Calculated properties

Si-I, vacancy next to substitutional Te, charge +1, spin 1/2, about Cs symmetry, nucleus: Te with 3 Si at 2.59 to 2.60 Å, part of the defect, 3.74 Å from the atom with the most spin | hybrid DFT (HSE06) (remark: the isotropic part lacks core polarization; in a test radical the isotropic part was over 25% off the all-electron value) | isotropic ¹²⁵Te hyperfine coupling a -128 MHz | axial ¹²⁵Te hyperfine coupling b (A∥ = a + 2b) 6.87 MHz